Simulation summary

Task: estimate the PBE+D2 result for hcp Mg (P6_3/mmc) (uniaxial [11-20] strain of +1.5%) (remark: doubtful).
Answer: strain energy per atom -0.010 meV per atom

Q: What does SevenNet-l3i5 (machine-learned potential) give for Cd3Zn5S8 (P3m1) (+1% uniaxial strain along [1-100])?
A: The strain energy per atom is 0.409 meV per atom and the longitudinal stress in uniaxial tension (+) or compression (−) is 0.587 GPa.

Task: estimate the GFN1-xTB (tight binding) result for SnSi5Ge6 (P3m1) (ε_biax = +1.5% in the (0001) plane).
Answer: strain energy per atom 4.720 meV per atom and mean in-plane normal stress in the tension-positive convention 2.029 GPa

Task: estimate the SevenNet-l3i5 (machine-learned potential) result for RuCo7 (Amm2) (uniaxial [010] strain of +2%).
Answer: strain energy per atom 3.860 meV per atom and longitudinal stress in uniaxial tension (+) or compression (−) 5.383 GPa

Task: estimate the PET-OMat-S (machine-learned potential) result for WO3 (P-42_1m) (ε_biax = +1% in the (001) plane) (remark: doubtful).
Answer: strain energy per atom 4.372 meV per atom and mean in-plane normal stress in the tension-positive convention 4.184 GPa

Q: What does GFN1-xTB (tight binding) give for B1 PbTe (uniaxial [001] strain of +1.5%)?
A: The strain energy per atom is 6.460 meV per atom and the longitudinal stress in uniaxial tension (+) or compression (−) is 4.426 GPa.

Q: What does PET-OMAD-S (machine-learned potential) give for HfNi2Si2 (I4/mmm) (ε_biax = +2.4% in the (001) plane)?
A: The strain energy per atom is 7.461 meV per atom and the mean in-plane normal stress in the tension-positive convention is 3.941 GPa.

Task: estimate the SevenNet-0 (machine-learned potential) result for Fe6GeSi (P4/mmm) (+2% biaxial strain in the (001) plane).
Answer: strain energy per atom 3.846 meV per atom and mean in-plane normal stress in the tension-positive convention 2.521 GPa

Task: estimate the GGA-PBEsol result for ordered Si0.5Sn0.25Ge0.25 (P31m) (ε_biax = -3% in the (0001) plane).
Answer: strain energy per atom 24.04 meV per atom and mean in-plane normal stress in the tension-positive convention -5.475 GPa

Q: What does GGA-PBEsol give for SiGe (R-3m) (-0.5% biaxial strain in the (0001) plane)?
A: The strain energy per atom is 0.677 meV per atom and the mean in-plane normal stress in the tension-positive convention is -0.988 GPa.

Task: estimate the r²SCAN+D3(BJ) result for ordered Sc0.6In0.4N (I4/mmm) ((001) plane strained biaxially by +1.5%, remaining dimensions unchanged).
Answer: strain energy per atom 7.700 meV per atom and mean in-plane normal stress in the tension-positive convention 6.690 GPa

Q: What does r²SCAN give for ε-FeSi (ε_biax = -1% in the (111) plane)?
A: The strain energy per atom is 3.815 meV per atom and the mean in-plane normal stress in the tension-positive convention is -5.692 GPa.

Task: estimate the GFN1-xTB (tight binding) result for ordered Ga1.5Al0.5O3 (R3) (ε_biax = -3% in the (0001) plane).
Answer: strain energy per atom 18.53 meV per atom and mean in-plane normal stress in the tension-positive convention -10.00 GPa

Q: What does PET-OMat-S (machine-learned potential) give for Fe3CoMnNi (P4mm) (applied [001]–[110] shear of +1.2%)?
A: The strain energy per atom is 3.555 meV per atom and the τ is 1.829 GPa.

Q: What does LDA give for PbBrI (P3m1) (ε_biax = +1.6% in the (0001) plane)?
A: The strain energy per atom is 1.628 meV per atom and the mean in-plane normal stress in the tension-positive convention is 0.474 GPa.

Q: What does GGA-PBEsol give for ReMoO6 (P4/mmm) (ε_biax = +2% in the (001) plane) (remark: doubtful)?
A: The strain energy per atom is 20.24 meV per atom.